First-principles data

* AgGaGeSe4 (space group I-4), -1.2% uniaxial strain along [100]: evGW0@r2SCAN theoretical bandgap 2.37 eV; vs measured: unstrained AgGaGeSe4 (tetragonal): band gap 2.27 eV
* LiLa2O3H (space group Immm): PBEsol+U theoretical bandgap 1.81 eV
* AlBNP (space group P3m1), -0.75% biaxial strain in the (0001) plane: HSE theoretical bandgap 2.02 eV
* BaGeAs2O8 (space group C2/m): GW (G0W0@HSE06) theoretical bandgap 6.50 eV
* Be2AuGaSe4 (space group I-42m): HSE theoretical bandgap 2.12 eV
* AuSn (space group Pm-3m): GGA-PBEsol theoretical bandgap 0.00 eV; vs measured: AuSn (B8_1, P63/mmc): band gap 0 eV (a metal, no gap)
* VWB4 (space group Immm): PBEsol+DMFT theoretical bandgap 0.00 eV
* SnSi5 (space group Cmc21): r²SCAN theoretical bandgap 0.46 eV
* CuAlCOCl4 (space group P-1), +1% uniaxial strain along [100], other dimensions held: HSE06+D3(BJ) (remark: doubtful: the cell may not be fully relaxed) theoretical bandgap 5.55 eV
* RbBaSrO6I (space group R3): GW (G0W0@PBE) theoretical bandgap 4.42 eV
* MoO3-II: HISS+SOC theoretical bandgap 3.91 eV; vs measured: MoO3 (α): band gap 3.0 eV (approximate, reported values vary from 2.7 to 3.2 eV)
* Sc2TiAlC (space group P4/mmm): HSE theoretical bandgap 0.00 eV